Formula	Symmetry	System	Method	Result
CoSi<sub>2</sub>	Fm-3m	interstitial chromium (Cr<sub>i</sub>) diffusion	optB86b-vdW on r²SCAN geometries	magnetic moment of Cr (at the transition state) 1.73 μB
V2AlC	P63/mmc	Cr migration by the interstitial mechanism	optB86b-vdW on r²SCAN geometries	magnetic moment of Cr (in the lowest state) 0 μB